## InCr(BO3)2 [R-3]
r²SCAN+U+rVV10 results
formation enthalpy: -2.5 eV/atom

## monoclinic PdCuSe$_{4}$ [P2/c]
DFT-r2SCAN results
magnetic moment: 0.0 Bohr magnetons per atom

## MoZn5 [Cmmm], (151) surface
DFT-r2SCAN results
work function: 4.3 eV

## triclinic W$_{2}$Li$_{2}$O$_{7}$ [P-1]
DFT-r2SCAN results
bulk modulus B$_{0}$: 64 GPa